Simulation summary

Compound, Space group, Case, Functional, Calculated band-gap energy [eV]
Ti2N2O, Cmc21, "+2% uniaxial strain along [100], other dimensions held", HSE03, 2.95
ordered SnGe0.5Si1.5N4, Pm, +1.2% uniaxial strain along [001], DFT (PBE), 1.68
ordered LiTa0.5Nb0.5O3, R3, -, r2SCAN meta-GGA, 4.54
ordered CuIn0.5Ga0.5O2, P-3m1, at 3 GPa, PW91, 0.57